Calculated properties

Within r2SCAN+rVV10, the band of the antisymmetric N-H stretch of weakly hydrogen-bonded NH2 bonded to Si (one mode per cell) at the reacting site after the step N-H* + SiH3(NiPr2) → N-SiH3* + HNiPr2 on β-Si3N4(0001) with 6.0 NH2/nm² and 6.0 NH/nm² (A_cell = 1.5 nm²) (remark: such values missed their lab check in r2SCAN+rVV10; the product may have lower forms; rough for a hydrogen-bonded group) is found to have an anharmonic frequency (Morse estimate) of 3441 cm-1. Within r2SCAN+rVV10, the band of the O-H stretch of weakly hydrogen-bonded OH bonded to Si (2 modes per cell) at the reacting site before the step O-H* + HfBr4 → O-HfBr3* + HBr on OH-terminated α-cristobalite SiO2(101) with 4.9 single Si-OH groups per nm² (A_cell = 1.6 nm²) (remark: such values missed their lab check in r2SCAN+rVV10; rough for a hydrogen-bonded group) is found to have an anharmonic frequency (Morse estimate) of 3499 cm-1. The band of the O-H stretch of weakly hydrogen-bonded OH bonded to two Al (2 modes per cell) at the reacting site after the step O-H* + SiCl4 → O-SiCl3* + HCl on hydroxylated α-Al2O3(0001), with 15.3 bridging OH per nm² (1.4 nm² cell) was studied in r2SCAN+rVV10 (remark: such values missed their lab check in r2SCAN+rVV10; the product may have lower forms; rough for a hydrogen-bonded group), where its anharmonic frequency (Morse estimate) equals 3619 cm-1. Within r2SCAN+rVV10, the band of the O-H stretch of hydrogen-bonded OH2 bonded to Al (the 3rd highest in wavenumber of 6 such; one mode per cell) on AlN(0001), with OH on three in four of the top Al atoms and H2O on the rest (1.0 nm² cell) (remark: the slab has an unscreened polarization field; noisy force constants; rough for a hydrogen-bonded group) is found to have an anharmonic frequency (Morse estimate) of 2657 cm-1.